| compound | symmetry | system | method | remark | density of states within about 0.2 eV of the Fermi level [states/eV per atom] |
|---|---|---|---|---|---|
| Ta4VCr5 | #123 | - | r2SCAN+rVV10 | - | 0.995 |
| TiMnAs | P-62m | spins 120° order | AM05 | doubtful: the average over energy may be far from the value at the Fermi level itself, and can even change the other way | 0.602 |
| AgCeCu2 | P63/mmc | - | MS1 | doubtful: the average over energy may be far from the value at the Fermi level itself, and can even change the other way | 1.738 |
| Mo4AlGeC2 | #187 | +2.4% biaxial strain in the (10-10) plane | optB88-vdW | - | 0.614 |